Calculated properties

1. SnAl₂ZnAs₄ in I4̄: r2SCAN+rVV10 magnetic moment per atom 0.00 μB per atom
2. In₃Ir₂Y₃ in P6̄2m: r2SCAN meta-GGA magnetic moment per atom 0.00 μB per atom